Calculated properties

formula  space group  system  method  remark  result  measured
AlAsO4  C2221, orthorhombic  on the lattice of GaAsO4  SevenNet-l3i5+D3(BJ) (machine-learned potential)  -  K0 17 GPa  unstrained AlAsO4 (trigonal, P3121): bulk modulus 36 GPa
CaGeTe2  P4/mmm, tetragonal  -  r2SCAN  -  volume per atom 30 Å3/atom  -
Zr4Ni5Au3Sn4 intermetallic  P-43m, cubic  -  LDA (VWN)  doubtful  N(E) within ~0.4 eV of EF 0.397 states/eV per atom  -
AgAl4 intermetallic  R-3m, rhombohedral  -1.2% uniaxial strain along [1-100]  PET-OMat-S (machine-learned potential)  -  energy relative to the unstrained structure 0.505 meV/atom; uniaxial stress (tension positive) -0.797 GPa  -
TaMnAu6 intermetallic  C2/m, monoclinic  -  BEEF-vdW  -  volume per atom 18 Å3/atom  -
C28H14S2  P-1  -  HSE06+D3  -  calculated VBM–CBM gap 2.0 eV  -
VCu  P4/mmm  on the lattice of VRh  PET-OMat-S (machine-learned potential)  -  elastic stiffness constant C44 90.08 GPa; Poisson's ratio (Voigt–Reuss–Hill average) 0.353  -
CrCo2  Cm  at 4 GPa  r2SCAN  doubtful  net magnetization 0.6 μB/atom  -
CrPtF6  P-1  spins alternating (100) planes  HISS  -  calculated VBM–CBM gap 3.9 eV  -
copper titanium antimonide (CuTi2Sb3)  P-4m2, tetragonal  -  PBEsol+DMFT  -  max. long-lived d moment (PM state) 0.241 μB; largest unscreened (instantaneous) d-shell local moment 1.665 μB; quasiparticle mass enhancement 1.205  -
CoAu2Ni2 intermetallic  I4mm, tetragonal  -  r2SCAN  doubtful: it includes the strain energy of another functional's geometry  E_form 0.1 eV/atom  -
LiCrS2  P-3m1  -  r2SCAN0  not the ground state  net magnetization 0.8 μB/atom  -